Calculated properties

When rhombohedral AlPd is calculated with r2SCAN meta-GGA, the volume per atom is 14 Å^3/atom.
We ran r2SCAN meta-GGA on AsNbSi (space group P4/nmm, tetragonal) and found that its crystal density is 6.69 g/cm3, its energy relative to competing phases is -73 meV/atom, its atomization energy per atom is 5.30 eV/atom and its DOS at EF is 0.17 per eV per atom.
We ran r2SCAN meta-GGA on N₆Ta₃Y (space group Ia-3, cubic) and found that its bulk modulus B0 is 212 GPa.
We ran r²SCAN+U on F₂₄Mn₁₆O₃Se (space group I222, orthorhombic) and found that its E_form is -2.7 eV/atom.